Calculated properties

Crystal; Functional; Remark; Result
amorphous In57Zn22Sn13Ga8 oxide; r2SCAN+rVV10; a learned potential made the glass; "constant-volume specific heat (harmonic approximation, 500 K) 0.449 kJ/(kg K); constant-volume specific heat (harmonic approximation, 600 K) 0.461 kJ/(kg K)"
Ge24Sb37Se39 glass (at.%); r2SCAN+rVV10; "a learned potential made the glass; this method failed its lab check; its conductivities tend to be low"; thermal conductivity (Allen-Feldman, 600 K) 0.159 W/mK
La2O3–Al2O3 glass (61 mol% La2O3, 39 mol% Al2O3); r2SCAN+rVV10; a learned potential made the glass; "constant-volume specific heat (harmonic approximation, 500 K) 0.470 kJ/(kg K); constant-volume specific heat (harmonic approximation, 600 K) 0.484 kJ/(kg K)"
Ge35As33Se32 glass (at.%); r2SCAN+rVV10; a learned potential made the glass; "average As Born effective charge Z* -0.22 e; average Ge Born effective charge Z* 1.96 e; average Se Born effective charge Z* -1.96 e"